Calculated properties

We ran r²SCAN on Pb2LuNbO6 (space group R3) and found that its net magnetic moment is 0.00 μB/atom.

We ran r²SCAN on NaIr4CdSi4 (space group P4/mmm, tetragonal) and found that its formation energy is -0.57 eV/atom.

In the lab, CsF (Fm-3m) shows a formation enthalpy of -131.5 kcal/mol (298 K). We ran GGA-PBE on B2 CsF and found that its formation energy is -2.52 eV/atom.

When K2PdP2 (space group Cmcm, orthorhombic) is calculated with GGA-PBE, the net magnetic moment is 0.00 μB/atom.

We ran GGA-PBE on K4HgAs2 (space group R-3m, rhombohedral) and found that its calculated least direct gap is 0.77 eV.

When K2TiP2 (space group I-42d, tetragonal) is calculated with DD-r2SCANH, the calculated band gap is 1.33 eV.

When Li2YBiI6 (space group Pm, monoclinic) is calculated with r2SCAN+D4, the net magnetic moment is 0.00 μB/atom.

When Cs2RhH5 (space group P4_2nm, tetragonal) is calculated with r²SCAN, the net magnetic moment is 0.00 μB/atom.

When SrSiS3 (space group P2_1/c, monoclinic) is calculated with r2SCAN+rVV10, the formation energy is -1.43 eV/atom.

We ran r²SCAN on CrSiO3(OH) (space group Pm, monoclinic) and found that its calculated band gap is 2.81 eV.

When NdZrAs (space group P4/nmm, tetragonal) is calculated with PBEsol, harmonic, the lowest optical phonon at Γ (negative if imaginary) by PBEsol is 93 cm⁻¹, the highest phonon at Γ without the LO shift by PBEsol is 252 cm⁻¹, the lowest phonon among the waves that double the cell (negative if imaginary) by PBEsol is 41 cm⁻¹, the most imaginary phonon (negative, or 0 if there is none) by PBEsol is 0 cm⁻¹, the top of the phonon spectrum by PBEsol is 253 cm⁻¹ and the mean phonon frequency by PBEsol is 142 cm⁻¹.

When B2 ScPt (space group Pm-3m) is calculated with r²SCAN, the net magnetic moment is 0.00 μB/atom.

We ran r²SCAN on Sr4Ni2V2O11 (space group R-3m, rhombohedral) and found that its formation energy is -2.66 eV/atom.

When RbMnBi (space group P4/nmm, tetragonal) is calculated with HSE, the calculated least direct gap is 1.12 eV.

We ran r²SCAN on NbAsO4 (space group Pna2_1, orthorhombic) and found that its density is 4.79 g/cm³ and its cohesive energy is 5.62 eV/atom.

We ran HSE on Ac6NiI10 (space group P-1, triclinic) and found that its calculated least direct gap is 0.48 eV.

We ran GGA-PBE on Cs3Pt3In (space group C2/m, monoclinic) and found that its net magnetic moment is 0.00 μB/atom.

We ran HSE on CaSb2Br2 (space group R-3m) and found that its calculated least direct gap is 2.10 eV.

When V2MnRu4Sn (space group P4/mmm, tetragonal) is calculated with r²SCAN, the density is 9.89 g/cm³, the cohesive energy is 5.47 eV/atom and the states at Fermi level is 0.39 per eV per atom.

We ran GGA-PBE on PbVOF5 (space group I4, tetragonal) and found that its density is 3.82 g/cm³ and its cohesive energy is 4.73 eV/atom.

When Sc2Pt3Zn (space group P4/nmm, tetragonal) is calculated with r²SCAN, the volume is 16.4 Å³/atom.

When ThPtH6 (space group P-6, hexagonal) is calculated with r²SCAN, the net magnetic moment is 0.00 μB/atom.

We ran GGA-PBE on HoIr2BeSi (space group I4mm, tetragonal) and found that its formation energy is -0.90 eV/atom.

When Mo4AlB3 (space group I4/mcm, tetragonal) is calculated with GGA-PBE, the formation energy is -0.36 eV/atom.